methylated a-SiO2 (SiOCH model) with 2.8 Si-CH3 and 1.4 OH per nm², pivalic acid adsorbed, 1.45 nm² cell / HSE06-D3(BJ)//r2SCAN+rVV10 (remark: not checked against measurements; one patch of a glass that a learned potential made; the slab may have a lower form) / molecular adsorption energy (negative if bound) -0.92 eV
Ta (Im-3m), free-standing 1.24 nm diameter [111] nanowire, 19 atoms per repeat / PBEsol on rescaled r2SCAN geometries (remark: functionals differ widely on its moments) / max. site magnetic moment 0.00 Bohr magnetons
gaseous LuOF⁻, doublet, anion of: fluorooxolutetium / ωB97X-D3(BJ) / ω_1 (harmonic, 3 modes in ascending order) 171 cm⁻¹ / ω_2 (harmonic, 3 modes in ascending order) 470 cm⁻¹ / ω_3 (harmonic, 3 modes in ascending order) 770 cm⁻¹
gaseous HfCl3(NC4H8), name: trichloro(pyrrolidino)hafnium / ωB97M-V without VV10//ωB97X-D3(BJ) (remark: not checked against measurements) / mean static electronic polarisability 20.1 Å3
tetragonal HfSiO4 (#141), V_Hf, in its lowest form at each charge / DD-r2SCAN (remark: not checked against measurements) / P_min (q = 0), lowest principal value of the elastic dipole tensor Pij (P > 0 for expansion) -3.7 eV / P2 (q = 0), elastic dipole tensor eigenvalue with P1 ≤ P2 ≤ P3 (positive for expansion) 7.0 eV / largest eigenvalue of the defect force-dipole tensor at charge 0 (positive when the defect expands the lattice) 10.0 eV
Au substituting for Si at the Σ5 (210)[001] symmetric tilt grain boundary in diamond-cubic Si, substituting for Si 1.9 Å from the boundary plane, charge 0, one solute atom per 0.99 nm² / r2SCAN (remark: not checked against measurements) / solute segregation energy, referenced to a substitutional site in bulk Si (negative values favour segregation) -0.06 eV
gaseous Zr(tBu)Cl3⁺, doublet, cation of: (tert-butyl)trichlorozirconium / ωB97X-D3(BJ) / maximum Cl–Zr–Cl valence angle 112 degrees
a-Si3N4 surface bearing 4.3 NH2 groups and 4.3 NH groups per nm², reaction Ru(chd)(CO)3 → Ru(chd)(CO)2* + CO (Ru(chd)(CO)3 = tricarbonyl(1,3-cyclohexadiene)ruthenium) at a full inhibitor layer of acetic acid (bound by AcOH + NH2* → C2H3O2* + NH3; 4.3 per nm²), less one molecule per cell,, 1.16 nm² cell / ωB97M-V//r2SCAN+rVV10 (remark: not checked against measurements; an unconfirmed saddle; its edge-sharing tetrahedra may be unusually reactive; one patch of a glass that a learned potential made; the slab has a lower form) / transition-state energy relative to the separated reactants 0.61 eV / activation energy Ea referenced to the adsorbed state 1.51 eV / transition-state destabilization by the inhibitor (positive if raised), inhibited minus uninhibited surface at their respective best sites -0.15 eV
bare Cu(111), hexanethiol adsorbed, 0.88 nm² cell / optB88-vdW//r2SCAN+rVV10 (remark: not checked against measurements; crowded by its periodic images) / molecular adsorption energy (negative if bound) -1.22 eV
P21/c Hf0.5Zr0.5O2 with 3.12% of the cations replaced by Cd, charge-balanced by O vacancies at 1.56% site concentration, stress-free, one quasi-random Zr16Hf15CdO63 cell / LDA (remark: not checked against measurements) / ΔE vs. Pca2_1 -40.9 meV per formula unit
dissociative electron attachment to gas-phase SeO2 yielding O⁻ and SeO / CCSD(T)//ωB97X-D3(BJ) (remark: not checked against measurements) / reaction threshold energy from thermochemistry at 0 K 2.83 eV
hydroxylated monoclinic ZrO2(-111), with 4.5 bridging OH per nm², carrying the product of O-H* + Ru(EtCp)2 → O-Ru(EtCp)* + EtCpH, reaction Ru(EtCp)* + H2 → RuH(EtCp)* + H* (with that H on an atom that held the fragment), 1.33 nm² cell, gas at 10 Pa / transition-state theory on rev-vdW-DF2//r2SCAN+rVV10 (remark: not checked against measurements; the precursor's own reaction is doubtful; the product can fall back, so it assumes a further step that takes 1 s) / log10 of net reaction events per site per second at 150 °C, disregarding competing reactions -14.5 / log10 of net reaction events per site per second at 250 °C, disregarding competing reactions -13.7 / log10 of net reaction events per site per second at 350 °C, disregarding competing reactions -13.2 / log10 of net reaction events per site per second at 450 °C, disregarding competing reactions -12.8
w-AlN:Y with Y at 16.7% of cation sites, (0001) film at -3% biaxial strain, one quasi-random Al40Y8N48 cell / r2SCAN+rVV10 / average Bader charge of Al 2.49 e / average Bader charge of Y 1.95 e / average Bader charge of N -2.40 e
isolated S atom on suspended monolayer h-BN with one N monovacancy, the relaxed defect's two sides differ, and one is called the upper / r2SCAN+rVV10 (remark: barely checked against measurements) / energy required to remove the atom from its most stable site to the free-atom state 6.01 eV / energy relative to an adatom on the pristine sheet (at its deepest site) -5.27 eV
a 3-layer stack of WS2 in AbA BaB AbA stacking, sites lettered from the bottom, anions in capitals / HSE06-D3(BJ) on r2SCAN+rVV10 geometries (remark: not checked against measurements) / potential step ΔV (upper minus lower vacuum) 0.0 mV / out-of-plane 2D polarization (positive upward) 0.000 pC/m
a-HfO2 surface, F surface density 6.7 nm⁻², 1.19 nm² cell / r2SCAN+rVV10 (remark: one patch of a glass that a learned potential made; the surface is metastable, as it has a lower form) / highest occupied state of the slab relative to the vacuum level -7.09 eV / E_LUMO − E_vac of the slab -2.74 eV